First-principles data

Compound	Space group	System	Theory	Result
PdCrO4	#65	spin spiral with a rotation angle of 120°	AM05	net magnetic moment μ 0.00 μB/atom
Li5HCl4	#139	under uniaxial strain of +2% in the [110] direction, other dimensions fixed	DFT-HSE06	calculated band gap 5.83 eV